Computed values

Al3N8Sc4Y [R3m] / WC / theoretical band gap 0.15 eV
chalcopyrite AgGaTe2, -0.75% uniaxial strain along [110] / HSE06 / lattice constant a 6.355 Å / lattice constant c 12.20 Å / density 5.833 g/cm³ / mean distance to the nearest neighbour 2.678 Å / shortest distance from Te to its first shell of neighbours 2.640 Å / longest distance from Te to its first shell of neighbours 2.797 Å [expt.: unstrained AgGaTe2 (chalcopyrite, I-42d): a = 6.301, c = 11.96 Å (298 K), density = 6.05 g/cm³ (X-ray)]
C3Ge5 [I-42m] / SCAN+rVV10 / volume 14.2 Å³ per atom
CaAu2In [P4/mmm] / r2SCAN (remark: without LO-TO splitting) / highest zone-center phonon frequency 195 cm⁻¹
Cr2NbSi [Ama2] / PBEsol / density of states within about 0.2 eV of the Fermi level 0.665 states/eV per atom / shear modulus (Hill average) 125.7 GPa / Young's modulus (Hill average) 319.3 GPa / Poisson's ratio (Hill average) 0.270 / longitudinal speed of sound in a polycrystal 7.415 km/s / transverse speed of sound in a polycrystal 4.163 km/s
H6IrNaSn [P3m1] / PET-MAD-S 1.6 (machine-learned potential) (remark: without LO-TO splitting) / highest zone-center phonon frequency 2119 cm⁻¹
V3Cr2W7 [Immm] / LDA (remark: doubtful: it includes the strain energy of another functional's geometry) / formation energy -0.03 eV per atom
Ir2NbW [Pmmm] / r2SCAN / density of states within about 0.2 eV of the Fermi level 0.639 states/eV per atom / mean Fermi velocity 6.139 10⁵ m/s / Drude plasma energy (mean over directions) 7.639 eV / resistivity times mean free path, ρλ (mean over directions) 6.583 10⁻¹⁶ Ω m²